First-principles data

Al self-interstitial diffusion along the Σ3 (112)[1-10] symmetric tilt GB in CsCl-type IrAl by RPBE (remark: not checked against measurements; a path might leave an antisite behind; may depend on the cell's width) → migration barrier in the easiest direction minus the bulk's, plus the segregation energy -2.17 eV